DFT results

Q: What does PBEsol on HSE06 geometries give for Ba at the Hf position next to a missing O atom in monoclinic hafnia (charge -3, spin 1/2, on the O site with 3 Hf at a mean 2.08 Å, about C1 symmetry, nucleus: Ba with 7 O at 2.39 to 3.08 Å, part of the defect, 3.39 Å from the atom with the most spin) (remark: the isotropic part lacks core polarization)?
A: The isotropic ¹³⁷Ba hyperfine coupling a is 25.3 MHz and the anisotropic ¹³⁷Ba hyperfine parameter b (A∥ = a + 2b) is 9.06 MHz.